Calculated properties

C19H16ClRh (No. 5); r²SCAN+SOC; valence-band spin splitting 3 meV; conduction-band spin splitting Δc 0.00 meV
C28H32N2O4S4 (P-1); r²SCAN+SOC; valence-band spin splitting 0.00 meV; spin-splitting coefficient αVB 0.00 eV Å; conduction-band spin splitting Δc 0.00 meV; coefficient α of the linear-in-k spin splitting in the conduction band 0.00 eV Å
GeO2 (C2/c); r²SCAN+SOC; valence-band spin splitting 0.00 meV; spin-splitting coefficient αVB 0.00 eV Å; conduction-band spin splitting Δc 0.00 meV; coefficient α of the linear-in-k spin splitting in the conduction band 0.00 eV Å
ordered Hg0.5Cd0.5S (No. 160); r²SCAN+SOC; valence-band spin splitting 7 meV; spin-splitting coefficient αVB 0.43 eV Å; conduction-band spin splitting Δc 0.00 meV; coefficient α of the linear-in-k spin splitting in the conduction band 0.22 eV Å